Simulation summary

Within HSE06, Li2BaTiO4 (lithium barium titanium oxide) (space group I-42m, no. 121) is found to have a theoretical energy gap of 6.14 eV.